Simulation summary

With PBEsol, we obtain for Co₂Ni₃Pt₅Cu₆ [P1, triclinic] a volume of 12.4 Å³/atom.

With HSE12s, we obtain for Bi substituting for Si in WTi2C2Si [P63/mmc] (1 in 8) a density of states within about 0.4 eV of the Fermi level of 0.368 states/eV per atom.